DFT results

## β-Si3N4, C-Ge pair (C_Si–Ge_Si), in the q = 0 charge state
r²SCAN results
remark: such values missed their lab check
N 1s binding energy shift relative to defect-free bulk in the initial-state approximation (single atom 3.1 Å from the defect centre): 0.15 eV
initial-state chemical shift of the Si 2p binding energy with respect to the defect-free host, averaged over 2 atoms located 3.2 Å from the center of the defect: 0.11 eV
initial-state chemical shift of the Si 2p binding energy with respect to the defect-free host, averaged over 2 atoms located 3.3 Å from the center of the defect: -0.12 eV
N 1s binding energy shift relative to defect-free bulk in the initial-state approximation (single atom 3.6 Å from the defect centre): -0.18 eV
initial-state chemical shift of the Si 2p binding energy with respect to the defect-free host, averaged over 2 atoms located 4.2 Å from the center of the defect: 0.08 eV